DFT results

[r2SCAN] MnCo4B2P (I4/mcm) (remark: the magnetic order is undecided): magnetic moment = 0.8 Bohr magnetons per atom
[r2SCAN] BiNb₃ (Pm-3n): mass density = 10.56 g/cm³, energy relative to the most stable decomposition products = -23 meV/atom, cohesive energy per atom = 5.44 eV per atom, N(EF) = 0.31 per eV per atom
[PBE] Sn₂Ru₃Fe (P-3m1): computed bandgap = 0.0 eV
[r2SCAN] TiLa₃Sb₅ (P6₃/mcm): magnetic moment = 0.0 Bohr magnetons per atom
[r2SCAN+U] MnCuF₄ (Pc): ΔE = E(FM) − E(lowest order, noncollinear included) = 40 meV per magnetic atom
[r2SCAN] CrZr2NbN4 (P4/mmm): maximum local magnetic moment = 2.93 μ_B, Js = 0.42 T, absolute value of the spin polarization at EF = 3 %, FM stabilisation energy against the most favourable competing order = 91 meV per magnetic atom
[r2SCAN] Cu₂SrO₃ (P4/mmm): volume = 13 Å^3/atom
[PBE] ThTe (Pnma): magnetic moment = 0.0 Bohr magnetons per atom
[r2SCAN+D4] SiH₂Te (P2₁/c): mass density = 3.39 g/cm³, energy relative to the most stable decomposition products = 15 meV/atom
[r2SCAN] Zn₃SeO₆ (R3): r2SCAN electronic dielectric constant = 4.54
[r2SCAN] VMgNaO₄ (R-3): elastic shear modulus = 34.4 GPa, Young's modulus of elasticity = 89 GPa
[r2SCAN+rVV10 with independent particles and HSE06's gap, at long wavelengths] Al₂BaSe₄ (I422), gap: HSE06, wavelength: 589, thickness: 500: index of refraction n(λ → ∞) at the independent-particle level = 2.22, static birefringence Δn (IPA) = 0.071